Simulation summary

a-Al2O3 with an OH site density of 7.2 sites/nm², full inhibitor layer of hexamethyldisilazane (bound by SiMe3(NHSiMe3) + H* → SiC3H9* + SiC3H11N), lateral cell area 1.11 nm², 2.7 molecules per square nanometre / r2SCAN+rVV10 (remark: one patch of a glass that a learned potential made; the slab has a lower form; this layer may not form) / mean length of the Si-O bonds to the surface: 1.64 Å / mean Bader charge of a molecule's largest adsorbed fragment: 0.84 e / change in the cell's dipole moment from the uninhibited surface (positive if its positive end points outward): -0.03 e Å
methylated amorphous SiO2 (a model of SiOCH), with 2.8 Si-CH3 and 1.4 OH per nm², full inhibitor layer of butyl(dimethylamino)dimethylsilane (bound by SiMe2(nBu)(NMe2) + H* → SiC6H15* + C2H7N), 1.45 nm² cell, 0.7 molecules per nm² / r2SCAN+rVV10 (remark: another form might fill its gaps; one patch of a glass that a learned potential made; the slab may have a lower form) / mean length of the Si-O bonds to the surface: 1.65 Å / mean Bader charge of a molecule's largest adsorbed fragment: 0.88 e / change in the cell's dipole moment from the uninhibited surface (positive if its positive end points outward): 0.13 e Å